Computed values

| Compound | Symmetry | Case | Functional | Remark | Result |
|---|---|---|---|---|---|
| TiO(C3H4O3)(OH)2²⁻ ion in water solution | - | distorted trigonal bipyramidal, singlet, ligand bound by 1 alcohol O and 1 carboxyl O; ligand, in any protonation state: L-lactate | ωB97M-V/SMD//B3LYP-D4 with no outer waters | - | HOMO level -9.219 eV; E_LUMO (possibly a diffuse state) 0.922 eV; implicit solvation energy -851.3 kJ mol⁻¹; dipole moment about the center of mass 5.07 D |
| reconstructed OH-terminated amorphous Al2O3 surface with 3.6 HCl/nm² added | - | recoil ejection of AlCl(OH2) from the surface, centre-of-mass kick of 10.38 eV on AlCl(OH2) along the outward normal, anchored by 3 Al-O bonds, Al 1.47 Å under the highest atom, 1.11 nm² cell, 0 K, one trajectory, fragment defined as the kicked atoms plus attached ligands, excluding any that came off | r2SCAN molecular dynamics | may be off, as the trajectory didn't conserve energy well; a learned potential made the glass | Δz(t = 10.3 fs) of the outgoing fragment 0.50 Å; Δz(t = 22.3 fs) of the outgoing fragment 1.03 Å; Δz(t = 35.8 fs) of the outgoing fragment 1.54 Å; Δz(t = 52.3 fs) of the outgoing fragment 2.03 Å; Δz(t = 71.8 fs) of the outgoing fragment 2.51 Å; Δz(t = 100.3 fs) of the outgoing fragment 3.01 Å |
| bixbyite Y2O3 | - | Cu replacing Y, Y site type: 6 × O at mean 2.28 Å, spin polarization 1 μB at q = -1 and 0 μB at q = -2 | r2SCAN meta-GGA | it has rearranged away from the named sites; such values missed their lab check | Franck–Condon relaxation energy in charge state -1 after a vertical transition from charge state -2 1.44 eV; Huang–Rhys factor S for relaxation in charge state -1 from the geometry of charge state -2 51; ħΩ (charge -1, -1/-2 configuration coordinate) 24 meV; Franck–Condon relaxation energy in charge state -2 after a vertical transition from charge state -1 1.47 eV; Huang–Rhys factor S for relaxation in charge state -2 from the geometry of charge state -1 57; ħΩ (charge -2, -1/-2 configuration coordinate) 22 meV |
| reactant-side complex (gas-phase ligand exchange, GaHF2 + BH3 → GaH2F + BH2F) | - | spin singlet | ωB97X-D3(BJ) | - | Ga–F separation for the bond that undergoes scission in the reaction 1.74 Å; Ga-F Mayer bond order (bond broken by the reaction) 1.04; B–H separation for the bond that undergoes scission in the reaction 1.30 Å; B-H Mayer bond order (bond broken by the reaction) 0.50; distance between the Ga and H atoms that become bonded in the reaction 1.76 Å; Mayer bond order of the Ga–H bond formed in the reaction 0.45 |
| W substituting Co at the Σ3 (112)[1-10] symmetric tilt GB in Fm3̄m fluorite CoSi2 | - | solute at the Co site with the most free volume, 1 atom per 1.04 nm² | r2SCAN meta-GGA | not checked against measurements | segregation energy from its most stable form, off the lattice sites beside an empty Co site, in bulk CoSi2 (negative if bound) -1.22 eV |
| polar Pca2₁ ZrO2 containing Tb on 12.5% of cation sites together with compensating O-site vacancies on 3.12% of O sites | - | cell and ions relaxed to zero stress, single Zr28Tb4O62 SQS cell | r2SCAN+rVV10 | not checked against measurements; a more distorted form of the stress-free polar phase is lower | ε∞ (mean) 4.88 |
| amorphous Ga-Zn oxide (Ga:Zn = 1:2) | - | Zn atom (bonded to 5 O; to 4 O without the defect; 2.42 Å from the defect) at interstitial H (charge -1; as a hydroxyl; nearest metals Zn at 2.2 Å, Zn at 2.4 Å, Zn at 2.4 Å, Zn at 2.5 Å and Zn at 2.6 Å) | r2SCAN meta-GGA | such values missed their lab check; a learned potential made the glass; metals trap two of the electrons, and in HSE06 such forms are almost never as stable as charge +1; includes a lasting rearrangement of the glass | C_Q (e²qQ/h) of ⁶⁷Zn 16.3 MHz; EFG asymmetry parameter η 0.63 |
| perovskite BaTiO3 with 1 Zn for Ba in 8 formula units | - | stress-free, space group P4mm, pseudocubic axes a ≤ b ≤ c | DFT (PBEsol) | not checked against measurements | a-axis length 3.934 Å; b 3.934 Å; lattice constant c 4.120 Å; formula-unit volume 63.76 Å³; mean angle subtended at a shared anion by adjacent octahedral cations 170.9 degrees |
| added Zn atom in a-HfO2 | - | defect charge +2, EF at mid-gap, mean over cells (lowest-energy site in each) | DD-PBE0 on r2SCAN geometries | not checked against measurements; a learned potential made the glass; the glass settled further in some cells | solution energy (atomic Zn reference) -1.73 eV |
| amorphous indium gallium zinc oxide with an atomic ratio of In:Ga:Zn = 3:2:1 | - | H atom (neighbours In at 1.79 Å (which has 5 O), Ga at 1.97 Å (4 O), Zn at 2.00 Å (4 O); nearest O at 2.16 and 2.42 Å) at interstitial H (charge -1; as H on metal; nearest metals In at 1.8 Å, Ga at 2.0 Å, Zn at 2.0 Å, Ga at 2.8 Å and Ga at 3.1 Å) | LAK on r2SCAN geometries | such values missed their lab check, which had only other elements; a learned potential made the glass; usually not the lowest form at this charge | C_Q(²H) 0.054 MHz; EFG asymmetry parameter η 0.54 |
| N dangling bond (backed by two Si) with Se in place of the N near the interface of SiO2 on Si3N4 | - | 4.4 Å from interface 1 on the amorphous Si3N4 side | HSE06 hybrid DFT | one site in one model; the glass itself may hold the carrier; this method missed its lab check | +2/+1 trap level above the valence band edge of amorphous Si3N4 0.59 eV; +1/0 trap level above the valence band edge of amorphous Si3N4 0.76 eV |
| diamond (Fd-3m) with Ga on 3.12% of the C sites (5.5×10²¹ cm⁻³) | - | periodic array of neutral dopants, at the undoped r2SCAN lattice, no spin-orbit coupling | HSE06 on r2SCAN geometries | not checked against measurements; its carriers are neither clearly free nor bound; the valence band edge is ill-defined | change in energy with doping of the lowest level arising from valence band edge splitting -1.507 eV; VBM spectral weight (lowest split component) 30 %; energy shift upon doping of the second-lowest component of the split valence band maximum 1.133 eV; spectral weight in the next-to-lowest level arising from valence band edge splitting 63 % |
| surface reaction Rh(CH2CHCH2)(CO)2_ads → Rh(CH2CHCH2)(CO)_ads + CO_ads on Rh(211) with a H precoverage of 11.2 × 10¹⁴ atoms/cm² | - | surface cell area 1.07 nm² | optB88-vdW//rev-vdW-DF2 | the same calculation in rev-vdW-DF2 missed its lab check on clean surfaces' barriers | Ea from the adsorbed reactant 0.21 eV; transition-state energy relative to the gas-phase reactant -2.90 eV |
| orthorhombic GeSe | - | Rh replacing Ge | DD-RSH-CAM | this charge state isn't settled | d_min(Rh–Se), q = +1 2.47 Å; off-centre displacement of the Rh atom at charge +1 0.97 Å; d_min(Rh–Se), q = 0 2.50 Å; off-centre displacement of the Rh atom at charge 0 0.94 Å |
| α-cristobalite SiO2(101) with a single-silanol density of 4.9 nm⁻² | - | reaction O-Ti(OtBu)3* + H2O → O-Ti(OH)(OtBu)2* + tBuOH (co-reactant's ligand exchange; following O-H* + Ti(OtBu)4 → O-Ti(OtBu)3* + tBuOH; the grafted Ti is bonded to one O of the surface), 1.63 nm² supercell | rev-vdW-DF2//r2SCAN+rVV10 | not checked against measurements | ΔE_ads of the pre-reaction complex (negative when bound) -0.71 eV; ΔE from infinitely separated reactants to infinitely separated products 0.26 eV; reaction energy ΔE at the best site sampled, with reactants and products at infinite separation 0.21 eV; energy of reaction with all products still adsorbed, relative to the isolated reactants -0.29 eV; volatile by-product desorption energy 0.55 eV |
| zinc-blende BN | - | Mg interstitial, charge state q = 0 | HSE06 hybrid DFT | from a small supercell, whose images affect the defect strongly | minimum magnesium–nitrogen separation r_min 1.76 Å; radial force constant of the shortest Mg–N pair 26.3 eV/Å²; minimum magnesium–boron separation r_min 1.83 Å; radial force constant of the shortest Mg–B pair 21.4 eV/Å²; magnesium–nitrogen separation for the 2nd to 3rd closest neighbouring nitrogen atoms 1.85 Å; radial force constant kr between Mg and each of the 2nd to 3rd closest neighbouring N atoms 15.6 eV/Å² |
| Hf1 O4 Zr1 | No. 7 | vacancy–La defect pair (Va_O–La_Zr), O site, 1 Hf + 2 Zr neighbours at a mean 2.11 Å, net moment 0 μB at charge +1 and 1 μB at charge 0 | r2SCAN meta-GGA | from an extrapolated curve; such barriers missed their lab check, and real ones can be far lower | electron capture barrier Eb (classical, CCD, initial charge state q = +1) 0.02 eV |
| the gas-phase oxidative addition Ir(EtCp)(CO) + CH3OH → IrH(CH3O)(EtCp)(CO) | - | - | r2SCAN-D4//ωB97X-D3(BJ) | the same calculation in ωB97M-V missed its lab check on transition metals' reaction enthalpies; strong spin-orbit coupling is left out | ΔH_rxn at 298 K -153.3 kJ mol⁻¹ |
| reaction Si3H8* → SiH3SiHSiH3* + H* on Si-terminated tetragonal MoSi2(112) precovered with 2.4 (CH3)3CN per nm² | - | surface cell area 1.65 nm² | RPBE//rev-vdW-DF2 | the barrier may be too low, as DFT didn't follow the whole path; the reactant is unbound in this method, so this means little | Ea from the adsorbed reactant 1.14 eV |
| amorphous In-Zn oxide (In:Zn = 5:1) | - | O atom (neighbours In at 2.14 Å (which has 6 O), In at 2.17 Å (5 O), In at 2.20 Å (6 O), In at 2.46 Å (6 O); 3.7 Å from the defect) at an O vacancy holding one H (charge -1; as H on metal; the missing O was bonded to 3 In; nearest metals In at 1.7 Å, In at 2.0 Å, In at 2.3 Å, In at 2.9 Å and Zn at 3.4 Å) | r2SCAN meta-GGA | not checked against measurements; a learned potential made the glass; the structure isn't a minimum in HSE06; it may ionize in a larger cell; metals trap two of the electrons, and in HSE06 such forms are almost never as stable as charge +1; without the cell's charged background, about 0.2 eV higher per unit of positive charge; with the core hole its sign may differ | O 1s binding energy shift without final-state effects, relative to the O average in the defect-free film -0.31 eV; O 1s BE shift (initial state only, same atom, defective minus pristine) -0.58 eV |
| bare silicon (111) in the adatom and rest-atom (2×2) reconstruction | - | surface Si atom (bonded to 3 Si, and to C of the adsorbate; 0.2 Å above the adsorbate-free surface's top heavy atom) beside intact adsorbed aniline, surface coverage 0.65 nm⁻² | HSE06 ΔSCF on r2SCAN+rVV10 geometries | the real surface's full reconstruction is left out | Si 2p3/2 binding energy (referenced to the vacuum level of the adsorbate-free surface, calibrated to one measured line) 104.51 eV; ΔEB(Si 2p3/2) relative to the substrate line 0.41 eV |
| lanthanum and tantalum co-doped tetragonal-phase ZrO2 (P42/nmc), at 6.25% and 6.25% of cation sites, respectively | - | in-plane lattice fixed to the polar phase's (001) plane at 0% biaxial strain, most stable orientation of this phase, one Zr28La2Ta2O64 special quasirandom structure | DFT (PBEsol) | the same calculation in r2SCAN+rVV10 missed its lab check | relative energy (polar Pca2_1 film = 0) 13.2 meV per formula unit |
| Al | No. 225 | random distribution of Nb on the Al sublattice, N_defects/N_sites = 12.0/100, static ions, directional average | PBEsol + Kubo-Greenwood | - | residual (zero-temperature) resistivity 80.1 μΩ cm; residual resistivity per unit defect concentration 6.7 μΩ cm per % of sites |
| bixbyite In2O3 | No. 206 | N–Hf defect pair (N_O–Hf_In), charge state 0, C1 symmetry | RPBE at r2SCAN's lattice | - | N-Hf bond distance at the defect site 2.069 Å |